Computed values

Formula & Case & Method & Remark & Result \\
\hline
an adlayer of SiF on Rh(100) & 1.16 nm² cell & rev-vdW-DF2 & lies above a mixture of thinner and denser layers in rev-vdW-DF2 & mean formation energy per adsorbate at 2.6 per nm², referenced to HF(g), SiH4(g) and H2(g) -3.87 eV \\
an adlayer of Cp on Al/Cu-terminated η2-CuAl(001) (axes b < c < a) & 1.48 nm² cell & RPBE//rev-vdW-DF2 & not checked against measurements & ΔE_f per adsorbate at 4.7 nm^-2 vs. CH4(g) and H2(g), mean 7.23 eV \\
C/D0_23-ZrAl3(110) (Al-terminated), with C as atoms & simulation cell of 1.47 nm² in the surface plane & rev-vdW-DF2 & not checked against measurements; the surface itself rearranges; at best metastable in rev-vdW-DF2 & ΔE_f per adsorbate at 10.2 nm^-2 vs. CH4(g) and H2(g), mean 1.79 eV \\